{"compound": "alpha-alumina", "space_group": "R3̄c, No. 167", "system": "complex formed by Al-site Ga and interstitial O, charge 0, atom: Al with 7 O at 1.84 to 2.28 Å, 1.8 Å from the defect", "method": "r²SCAN ΔSCF", "remark": "such values missed their lab check, which had only other elements", "core-level Al 2p binding-energy shift (relative to the perfect crystal) [eV]": 0.17, "initial-state part of the Al 2p shift (relative to the perfect crystal) [eV]": 0.18, "final-state (screening) part of the Al 2p shift (relative to the perfect crystal) [eV]": -0.01}